First-principles data

β-Si3N4, Sr_Si defect, charge state -2, Sr relaxed off-center, resembling an interstitial–vacancy pair by r²SCAN → on-site IFC of Sr (softest axis) 6.4 eV/Å², intermediate principal on-site spring constant k_mid of strontium 11.1 eV/Å², Sr self-force constant along the stiffest principal axis 22.0 eV/Å²